Simulation summary

We ran PBEsol ΔSCF on r2SCAN+rVV10 geometries on a Si atom (in C4H11OSi; bonded to O and 2 C, and to O of the surface) of the adsorbed product of the step O-H* + SiMe3(OEt) → O-SiMe2(OEt)* + CH4 on (101) face of alpha-cristobalite SiO₂ carrying 4.9 hydroxyls per square nanometre as single silanols (coverage 0.61 per nm²) (remark: not checked against measurements; the product may have lower forms) and found that its core-level Si 2p3/2 binding-energy shift (relative to Si bonded to O and 3 C in gaseous SiMe3(OEt)) is 1.27 eV.